At the HISS level, C occupying one O site near the interface between (001)-oriented bixbyite In₂O₃ and an amorphous Al₂O₃ overlayer (in the amorphous Al₂O₃, 0.4 Å away from interface 1) (remark: one site in one model; shallow levels aren't counted; the defect moves or rebonds away from this site; includes a wider rearrangement of the stack) shows a q_stable (EF = E_VBM of bixbyite In₂O₃) of 6 e and a stable charge state with the Fermi level at the conduction band minimum of bixbyite In₂O₃ of -2 e.